1. low-density a-InGaZnO4 (ρ = 5.24 g/cm³), O atom (bonded to 1 In, 1 Ga and 1 Zn; 3.54 Å from the defect) at interstitial H (charge +1; as a hydroxyl; nearest metals Zn at 2.5 Å, Zn at 2.6 Å, Zn at 2.6 Å, In at 2.7 Å and In at 3.2 Å): LAK on r2SCAN geometries (remark: such values missed their lab check; a learned potential made the glass; includes a lasting rearrangement of the glass) ¹⁷O NMR quadrupolar coupling parameter C_Q 3.79 MHz